Simulation summary

Ag$_6$SbAsO$_8$ [P23, cubic] by HSE06 => formation enthalpy -0.60 eV/atom
α-copper indium selenide by HSE06 => computed minimum direct energy gap 0.759 eV; vs observed: band gap 1.02 eV (chalcopyrite)
Cs$_2$SiP$_2$ [Ibam, orthorhombic], lattice fixed to that of Cs$_2$GeP$_2$ by PBEsol => computed band gap E$_g$ 1.23 eV
Ge5C3 [I-42m] by PET-OMat-S+D3(BJ) (machine-learned potential) => incompressibility 136 GPa
CuAl3P2Se2 [P-4m2], -1% biaxial strain in the (001) plane by M06-SX => computed minimum direct energy gap 2.150 eV
Li$_2$O (dilithium oxide) [P4$_2$/mnm, tetragonal], -1.2% (110) biaxial strain by r2SCAN+D3(BJ)-ATM => strain energy E$_s$ 1.848 meV/atom, average in-plane stress (tensile positive) -2.763 GPa
Cd2Ge2AsP2Sb [C2] by PET-OMat-S (machine-learned potential) => lowest zone-center optical phonon frequency (negative if imaginary) 46.11 cm^-1
MoS3 [Imma], +2% biaxial strain in the (001) plane by PBEsol (remark: without LO-TO splitting) => highest-frequency Γ mode without LO–TO splitting 457 cm^-1
LiAgGa$_2$Te$_4$ [I$\bar{4}$, tetragonal], +1.2% uniaxial strain parallel to [110] by HSE06 => lowest zone-center optical phonon frequency (negative if imaginary) 40.45 cm^-1
TiMo$_5$ [Cmmm, orthorhombic] by optB88-vdW => V/N 15.9 Å^3/atom
ScAg$_2$Zn [Fm$\bar{3}$m, cubic] by PET-OMAD-S (machine-learned potential) => Hill shear modulus 22.32 GPa, E$_{Hill}$ 62.12 GPa, single-crystal elastic constant C11 104.9 GPa, single-crystal elastic constant C12 91.05 GPa, single-crystal elastic constant C44 46.23 GPa, Voigt-Reuss-Hill Poisson ratio ν$_{VRH}$ 0.392
InAlS$_3$ [R3c, rhombohedral] by PBEsol+D3(BJ) => computed band gap E$_g$ 1.48 eV
NdInOSe$_2$ [P4/nmm, tetragonal], under 3 GPa by HSE06 => net magnetic moment μ 0.60 Bohr magnetons per atom
Sn$_3$TaC [Pm$\bar{3}$m, cubic] by LDA+SOC => V/N 18.9 Å^3/atom
CuInC4N4 [P-43m] by MS1 => V/N 22.3 Å^3/atom
BaAl$_2$Se$_2$Te$_2$ [Cccm, orthorhombic], +1% uniaxial strain parallel to [100] by DD-r2SCANH+SOC => computed band gap E$_g$ 3.38 eV
Ba$_3$TiZr$_2$O$_9$ [P$\bar{3}$m1, trigonal] by PBEsol => static dielectric constant κ 96.5
InAl$_3$As$_2$Sb$_2$ [Cm, monoclinic] by SCAN0 => V/N 26.7 Å^3/atom
tetragonal strontium hafnium oxide [I4/mcm, tetragonal], +2% (001) biaxial strain by r2SCAN => lattice parameter along the a axis 5.858 Å, lattice constant c 8.216 Å, crystal density 7.400 g cm⁻³, average nearest-neighbor distance 2.195 Å, distance from hafnium to the closest atom in its first coordination shell 2.054 Å, longest Hf bond length in the first coordination shell 2.108 Å; vs observed: unstrained SrHfO3 (orthorhombic perovskite, Pnma): density 7.6 g/cm³
In$_2$GaAl$_3$Sb$_6$ [P3m1, trigonal] by PET-OMat-S (machine-learned potential) => lowest zone-center optical phonon frequency (negative if imaginary) 24.59 cm^-1, orientation-averaged phonon thermal conductivity at 300 K 9.230 W m-1 K-1, basal-plane (⊥ c) lattice thermal conductivity at T = 300 K 10.77 W m-1 K-1, κ$_L$,c(300 K) 6.146 W m-1 K-1, mean phonon thermal conductivity κ$_{ph}$ at 300 K, excluding phonon-isotope scattering 9.337 W m-1 K-1
MgMnC$_2$O$_6$ [R$\bar{3}$, rhombohedral], -1.5% (10$\bar{1}$0) biaxial strain by PBEsol (remark: without LO-TO splitting) => highest-frequency Γ mode without LO–TO splitting 1435 cm^-1
wurtzite beryllium selenide [P6$_3$mc, hexagonal] by PET-OMat-S+D3(BJ) (machine-learned potential) => V/N 16.7 Å^3/atom
GaScGe$_2$O$_7$ [C2, monoclinic] by LDA (remark: doubtful: it includes the strain energy of another functional's geometry) => formation enthalpy -2.42 eV/atom
BaPb$_3$O$_4$ [I4mm, tetragonal] by SevenNet-0 (machine-learned potential) => V/N 21.3 Å^3/atom
CoNiCuSn$_2$ [P3m1, trigonal] by OFR2 => computed band gap E$_g$ 0.00 eV
Cu5Pb [R32] by r2SCAN => incompressibility 120 GPa
LaScPt$_2$Zn [I$\bar{4}$m2, tetragonal], +3% (001) biaxial strain by r2SCAN => V/N 21.4 Å^3/atom
RbAgZnO$_2$ [I4mm, tetragonal] by HSE06 => V/N 19.3 Å^3/atom
CoNiZn$_2$ [P4/mmm, tetragonal] by r2SCAN+rVV10 => density of electronic states g(E) within roughly 0.2 eV on either side of the Fermi level 0.567 states/eV per atom, average Fermi velocity 3.218 10⁵ m/s
HfZrMoRh [P4mm, tetragonal], under 6 GPa by PET-OMat-S (machine-learned potential) (remark: without LO-TO splitting) => highest-frequency Γ mode without LO–TO splitting 218 cm^-1
ordered Zr$_{0.5}$Ti$_{0.5}$Si [Pmc2$_1$, orthorhombic] by SevenNet-l3i5 (machine-learned potential) => incompressibility 143 GPa
Ca$_2$Mg$_2$Au$_4$AlGa [C222, orthorhombic], -4.5% (010) biaxial strain by r2SCAN => lowest zone-center optical phonon frequency (negative if imaginary) 28.06 cm^-1